DFT results

At the DFT-PBEsol level, a film, in (111) orientation, of NbW (about 7 Å thick, with vanadium in place of the outermost niobium) shows a work function of 4.04 eV. According to DFT (LDA), Ca<sub>2</sub>RuH<sub>6</sub> [Fm-3m] has a calculated band gap of 2.30 eV. According to vdW-DF-cx, Zn3N2 [Ia-3] has a calculated gap between filled and empty levels of 0.000 eV. At the r2SCAN+rVV10 level, FePd<sub>3</sub>Cu(001) [Cmcm] (7.7 Å thick film) shows a density of states within about 0.2 eV of the Fermi level of 0.597 states/eV per atom, a spin polarisation near the Fermi level of -56.38 % and a largest spin moment on one atom of 3.604 μB. At the rev-vdW-DF2 level, a substitutional arsenic impurity at the silicon site (As<sub>Si</sub>) in orthorhombic PdSi (substitution level 1/16) shows a density of states within about 0.4 eV of the Fermi level of 0.301 states/eV per atom. At the DFT-PBEsol level, a substitutional copper impurity at the nickel site (Cu<sub>Ni</sub>) in NiP<sub>2</sub> [Pnnm] (substitution level 1/8) shows a substitution energy of 1.72 eV. At the PET-OMat-S (machine-learned potential) level, neutral interstitial hafnium (Hf<sub>i</sub>) in MgHfPt<sub>2</sub>Bi<sub>2</sub> [Fdd2] (24 atoms per supercell, pure elements as reference) shows a formation energy of 2.14 eV. According to DFT-r2SCAN, Fe<sub>5</sub>Co<sub>3</sub>PtNi(110) [P4mm] (7.7 Å thick film) has a work function of 4.83 eV. According to DFT-HSE06, the (001) surface of Nb2WMo8 [C2/m] (20.4 Å film) (remark: doubtful: it includes the strain energy of another functional's geometry) has a surface energy of 3.49 J/m². At the DFT-PBEsol level, Cd<sub>5</sub>STe<sub>4</sub>(100) [Imm2] (6.7 Å thick film) shows a calculated band gap of 1.55 eV. At the r2SCAN+SOC level, LaIn<sub>3</sub>Bi<sub>2</sub>(001) [C2/c] (9.2 Å thick film) shows a density of states within about 0.2 eV of the Fermi level of 0.393 states/eV per atom. At the SevenNet-l3i5 (machine-learned potential) level, La<sub>4</sub>In<sub>3</sub> [R-3] shows a volume of 31.8 Å³ per atom. According to OFR2, a neutral vacant zirconium site (Va<sub>Zr</sub>) in MgZr<sub>2</sub>Pt<sub>2</sub> [P4/mbm] (30 atoms per supercell, pure elements as reference) (remark: doubtful: it includes the strain energy of another functional's geometry) has a formation energy of 3.60 eV. According to DFT-PBEsol, Pd<sub>2</sub>Ag<sub>7</sub>(0001) [P-31m] (6.9 Å thick film) has a calculated band gap of 0.00 eV. According to DFT-PBEsol, the (010) surface of Bi3PS3 [P21/m] (10.2 Å film) has a mean distance to the nearest neighbour of 2.636 Å, a distance between the film's outermost nuclei of 8.092 Å and a shortest distance between two atoms of 2.483 Å. According to DFT-r2SCAN, a substitutional zinc impurity at the chromium site (Zn<sub>Cr</sub>) in CrSbSe<sub>3</sub> [Pnma] (substitution level 1/8) has a lattice constant a of 9.358 Å, a lattice constant b of 3.845 Å, a lattice constant c of 13.52 Å, a mean distance from the doped site to its 6 nearest neighbours of 2.671 Å and a change in volume per atom of 0.334 %. According to r2SCAN+SOC, HfPdIn(10-10) [P-62m] (13.1 Å thick film) has a work function of 4.26 eV. At the DFT-HSE06 level, Sc<sub>5</sub>ZrRu<sub>6</sub>(001) [Immm] (6.7 Å thick film) shows a calculated band gap of 0.00 eV. According to DFT-PBEsol, Zr<sub>2</sub>Ti<sub>3</sub>N<sub>5</sub>(010) [Immm] (4.4 Å thick film) has a surface energy of 1.52 J/m². According to DFT-HSE06, a neutral N interstitial in cubic Laves phase LaAl2 [Fd-3m] (24-atom cell, Al-rich) (remark: doubtful: it includes the strain energy of another functional's geometry) has a formation energy of -0.66 eV. According to DFT-r2SCAN, a substitutional copper impurity at the zinc site (Cu<sub>Zn</sub>) (site 4 of 4) in Hg<sub>3</sub>Zn<sub>4</sub>Te<sub>7</sub> [Cm] (substitution level 1/12) has a calculated widest gap near the Fermi level of 0.362 eV and a calculated gap between filled and empty levels of 0.000 eV. At the r2SCAN+rVV10 level, the (110) surface of NiTaO4 [I41md] (9.3 Å film) (remark: doubtful: it includes the strain energy of another functional's geometry) shows a surface energy of 1.32 J/m². At the DFT-HSE06 level, Mo substituting for Co in Co2ZrSi2 [I4/mmm] (1 in 10) shows a substitution energy of 2.07 eV. At the r2SCAN+D3(BJ) level, AgSb<sub>3</sub>(11-20) [R-3m] (12.6 Å thick film) shows a calculated band gap of 0.00 eV. According to PET-OMat-S (machine-learned potential), Ni5Pt3Si4 [I-42m] has an elastic Debye temperature of 303.5 K. According to PET-MAD-S 1.6 (machine-learned potential), the (010) surface of MgCdS2 [Cm] (4.1 Å film) has a surface energy of 0.48 J/m². At the DFT-PBEsol level, CsTlZn<sub>2</sub>Sb<sub>2</sub>(11-20) [P-3m1] (9.0 Å thick film) shows an electron affinity of 3.06 eV. According to DFT-HSE06, a substitutional magnesium impurity at the zinc site (Mg<sub>Zn</sub>) in ZnMoO<sub>4</sub> [P2/c] (substitution level 1/8) has a calculated widest gap near the Fermi level of 3.765 eV and a calculated gap between filled and empty levels of 3.765 eV. Experimentally, undoped ZnMoO4 (wolframite, P2/c) has a band gap of 3.22 eV. At the DFT-PBEsol level, a substitutional antimony impurity at the tantalum site (Sb<sub>Ta</sub>) in AlB2-type TaB<sub>2</sub> [P6/mmm] (4.17% Sb doping) shows a density of states within about 0.4 eV of the Fermi level of 0.309 states/eV per atom. At the DFT-HSE06 level, the (110) surface of MgZrRhIn [F-43m] (4.6 Å film) shows a work function of 3.80 eV. According to HSEsol+SOC, Ba<sub>2</sub>LaAu(110) [P4mm] (11.1 Å thick film) has a calculated band gap of 0.00 eV. According to DFT-r2SCAN, TiAl<sub>5</sub> [C2/m] has a shortest distance between two atoms of 2.786 Å.